Simulation summary

crystal  system  functional  remark  result
reduced-density amorphous InGaZnO4 (ρ = 5.24 g cm⁻³)  O vacancy holding one H (charge 0; as H on metal; the missing O was bonded to 1 In, 1 Ga and 1 Zn; nearest metals Zn at 1.9 Å, In at 2.3 Å, Ga at 3.2 Å, In at 3.7 Å and In at 3.8 Å)  HSE06 hybrid DFT  not checked against measurements; a learned potential made the glass; it may ionize in a larger cell  relative energy E_rel (zero at the mean of the two neighboring charge states, positive for a never-stable form) 0.28 eV
the reaction CCHCHC* → CHCHC* + C* on Mo/Si-terminated tetragonal MoSi2(110)  -  optB88-vdW//rev-vdW-DF2  not checked against measurements  ΔE_rxn (species adsorbed separately) -0.02 eV
a 5-atom Co cluster on Ir(111)  lowest form found, unreacted with the surface  RPBE  the same calculation in r2SCAN+rVV10 missed its lab check  energy gain per atom on clustering of isolated adatoms (positive if clustering is favourable) 0.38 eV; single-atom removal energy, referenced to an isolated adatom on the surface 0.70 eV; energy per atom relative to the bulk metal 0.54 eV; average energy per atom needed to remove all atoms of the cluster from the surface to vacuum as free atoms 3.81 eV; reaction energy for dissociation into adsorbed fragments of 3 and 2 atoms 0.76 eV
gas-phase dissociative ionization e⁻ + HfF3(NMe2) → HfF2(NMe2) + F⁺ + 2 e⁻  -  CCSD(T)//ωB97X-D3(BJ)  not checked against measurements  thermodynamic energy threshold E_thr at 0 K 24.22 eV
pristine copper (111) substrate  surface Cu atom (bonded to 9 Cu, and to Si of the adsorbate; level with the adsorbate-free surface's top heavy atom) beside reacted SiMeCl3 (split into CH3Cl2Si (on Cu) and Cl (on Cu)), coverage 1.14 per nm²  RPBE ΔSCF on r²SCAN+rVV10 geometries  its lab check passed, but had no case like this; other products may be lower  E_B(Cu 2p3/2) (E_F = 0, calibrated to one experimental line) 933.24 eV; Cu 2p3/2 core-level shift with respect to the substrate line 0.43 eV
an extra N atom in amorphous W2N  mean over cells, no tunneling  PBEsol + harmonic transition-state theory on rescaled r²SCAN geometries and vibrations  not checked against measurements; the glass itself settled at a site, which makes this unsure; the glass itself settled at a saddle, which makes this unsure; leaves out a cell with no converged saddle; exchange with the host's own atoms wasn't searched, and may be easier; for H in metallic glasses such barriers are mostly above the measured ones; a learned potential made the glass; may be off by several orders of magnitude  log10 diffusivity (m²/s, 25 °C) -50.3; log10 diffusivity (m²/s, 100 °C) -41.5; log10 diffusivity (m²/s, 400 °C) -25.9
aqueous cleavage of the Ga-N bond of Ga(OH)2(H2O)-NHGa(OH)2(H2O) (a cluster model of GaN) by H2O2 (keeping its O-O bond)  3 further explicit waters, etchant at 1 mol/L, a path on which the metal first binds the new group  PBE0-D3(BJ)/SMD//B3LYP-D4  this method missed its lab check; includes the metal's uptake of water; the metal may hold too few waters; forms with a further bridge, which can be much lower, were left out  Gibbs free energy of association of the separated reactants into the reactant complex at 25 °C -14.7 kJ/mol; ΔG‡(TS1) vs. separated reactants (Ga–O formation + H transfer, 25 °C) 28.0 kJ/mol; ΔG of the intermediate vs. separated reactants (bond intact, new ligand other than H2O on the metal, 25 °C) -7.8 kJ/mol; Gibbs free energy of TS2 (Ga–N bond cleavage) relative to the separated reactants at 25 °C 62.7 kJ/mol; free energy of the product complex with respect to the isolated reactants at 25 °C -16.9 kJ/mol
1,3-CHD_ads → cyclo[CH2CHCHCHCHCH]_ads + H_ads on the (111) facet of Mo  chd: 1,3-cyclohexadiene  r²SCAN+rVV10//rev-vdW-DF2  not checked against measurements  ΔE_rxn (species adsorbed separately) -0.21 eV
GaN  substitutional Na impurity at the Ga site, in its lowest form at each charge  r2SCAN meta-GGA  not checked against measurements  (-/2-) thermodynamic transition level above the valence band edge 0.90 eV; shift per unit pressure of the (-1/-2) defect level measured from the valence band edge, E_T − E_V 2 meV/GPa; pressure coefficient of E_C − ε(-1/-2) 33 meV/GPa
conversion of adsorbed Al(C2H5)3 and adsorbed TaF5 into adsorbed Al(C2H5)3F and adsorbed TaF4 on Al-terminated Al3Ta(110)  -  r²SCAN+rVV10//rev-vdW-DF2  this method puts whole depositions too far uphill  ΔE_rxn (species adsorbed separately) -0.01 eV
[ZrF5(H2O)]- (solvent: water)  octahedral, singlet  B3LYP-D4/C-PCM with no outer waters  -  highest normal-mode frequency (harmonic) 3827 cm^-1
GaN (wurtzite), Mg content 25% and Sn content 25% of cation sites  stress-free, one quasi-random Ga24Mg12Sn12N48 cell, single domain  r²SCAN+rVV10  this method missed its lab check  piezoelectric coefficient d33 6.1 pm/V; piezoelectric coefficient d31 -2.8 pm/V; piezoelectric coefficient d15 -4.9 pm/V; d33,f piezo coefficient of a clamped thin film (c-axis direction) 4.28 pm/V